First-principles data

[PW91] FeSi-type manganese monosilicide, (001) slab, slab thickness = 6.8 Å: magnetization M = 0.87 μ_B/atom
[PBE] W4BO in #119, (100) slab, slab thickness = 4.4 Å: nearest-neighbor distance averaged over all atoms = 2.108 angstrom, separation of the film's two opposite outermost atomic planes = 3.455 angstrom, minimum interatomic distance = 2.004 angstrom